Computed values

The reaction O-AlH2(NMe3)* + NH3 → O-AlH(NH2)(NMe3)* + H2 (co-reactant's ligand exchange; following O-H* + AlH3(NMe3) → O-AlH2(NMe3)* + H2; the grafted Al is bonded to one O of the surface) on α-cristobalite SiO2(101) with 4.9 single silanols per nm² (1.63 nm² cell) was studied in r²SCAN+rVV10 (remark: not checked against measurements), where its adsorption energy prior to reaction (negative values indicate binding) equals -0.74 eV, its E_rxn (non-interacting reactants to non-interacting products) equals -0.99 eV, its ΔE (separated reactants → adsorbed products, before desorption) equals -1.06 eV and its energy required to desorb the gaseous product equals 0.08 eV.
The reaction Ti(NMe2)4 → Ti(NMe2)3* + NMe2* (dissociative adsorption) on bare Ge(100), with buckled dimers (p(2×2)) (1.28 nm² cell) was studied in r²SCAN+rVV10 (remark: not checked against measurements; a more strongly bound state lies off this path), where its adsorption energy prior to reaction, negative for binding equals -1.82 eV.
The etch step (*N)2TiF2 + HF(g) → (*N)TiF3 + *NH (HF breaking the Ti-N back bond; once the site has reacted with 1 HF; Ti in place of the reacting Si atom; the site also has a dative bond to *NH2) on NH₂/NH-terminated β-Si₃N₄(0001) (6.0 NH₂/nm², 6.0 NH/nm²) (1.50 nm² slab model) was studied in HSE06-D3(BJ)//r²SCAN+rVV10 (remark: not checked against measurements), where its pre-reaction adsorption energy (negative = favorable) equals -0.82 eV.
Within HSE06-D3(BJ)//r²SCAN+rVV10, the etch step (*Si)3SiCl + H2O(g) → (*Si)2SiCl(OH) + *SiH (H2O breaking the Si-Si back bond) on Cl/Si(111) at a coverage of one Cl on every top-layer Si atom (1.15 nm² slab model) (remark: not checked against measurements) is found to have a pre-reaction adsorption energy (negative = favorable) of -0.11 eV and an energy of reaction (infinitely separated reactants to product) of 0.56 eV.